GGA-PBEsol predicts that Mg3BeSeTe3 (Pmm2, #25) (remark: doubtful) has a hole effective mass (harmonic mean over directions) of 0.506 mₑ.

r²SCAN+D3(BJ)-ATM predicts that CsLuTeSe (R3m, #160) has a hole effective mass (harmonic mean over directions) of 0.429 mₑ.

HSE gives In4AsPSb2 (I-4, #82) a hole effective mass (harmonic mean over directions) of 0.078 mₑ and an excess enthalpy over a mechanical mixture of I-42d In2AsSb and I-42d In2PSb of 0.836 meV/atom.

r²SCAN gives HfSeH2 (R3m) a hole effective mass (harmonic mean over directions) of 0.689 mₑ, a G_Hill of 77.26 GPa, an E_VRH of 189.7 GPa, an elastic modulus C11 of 248.2 GPa, an elastic modulus C12 of 72.46 GPa and an elastic modulus C13 of 40.56 GPa.

TASK predicts that LiAsF6 (C2/m) (remark: doubtful) has a hole effective mass (harmonic mean over directions) of 4.049 mₑ.

EV93 gives RbLiTeO4 (I-4, #82) (remark: doubtful) a hole effective mass (harmonic mean over directions) of 4.558 mₑ.

r²SCAN+D4+SOC gives MgSiPSb (I212121, #24) a hole effective mass (harmonic mean over directions) of 0.302 mₑ.

GGA-PBEsol predicts that Mg3Cd3Se5Te (P3m1, #156) has a hole effective mass (harmonic mean over directions) of 0.301 mₑ, a G_Hill of 14.26 GPa, an E_VRH of 38.85 GPa, an elastic modulus C11 of 67.93 GPa and an elastic modulus C12 of 40.16 GPa.

PBEsol+U gives CrFeF6 (R-3, #148) (remark: not the ground state; doubtful) a hole effective mass (harmonic mean over directions) of 3.906 mₑ.

GGA-PBEsol predicts that Ba7SrO8 (P-6m2, #187) has a hole effective mass (harmonic mean over directions) of 0.920 mₑ, a G_Hill of 31.08 GPa, an E_VRH of 82.24 GPa, a highest Γ-point phonon frequency of the simulation cell of 435.3 cm^-1, an excess enthalpy over a mechanical mixture of P63/mmc BaO and P63/mmc SrO of 9.581 meV/atom and a Voigt-Reuss-Hill Poisson ratio ν_VRH of 0.323.

r²SCAN gives AlInGa4PAs5 (Pmm2, #25) a hole effective mass (harmonic mean over directions) of 0.156 mₑ, a highest Γ-point phonon frequency of the simulation cell of 361.8 cm^-1 and an excess enthalpy over a mechanical mixture of Pmm2 In2Ga4PAs5 and Pmm2 Al2Ga4PAs5 of 5.789 meV/atom.

HISS+SOC gives CsCP (R3m, #160) (remark: doubtful) a hole effective mass (harmonic mean over directions) of 2.159 mₑ.